Calculated properties

slab model of the tetragonal ZrO$_{2}$ (101) surface (P42/nmc, free-standing, 6 cation layers), indexed with a = 3.6 Å, b = 3.6 Å, c = 5.2 Å, no adsorbates, Mg-doped in the first cation layer, 1 Mg on Zr sites and 1 O vacancy per 45 Å² cell by LDA on r²SCAN+rVV10 geometries (remark: the same calculation in r2SCAN+rVV10 missed its lab check; the doped film is only metastable with the dopants in the middle; includes a rearrangement of a face with the dopants in the middle) -> Mg segregation energy relative to the central layer of the film, negative for favorable segregation -1.067 eV per Mg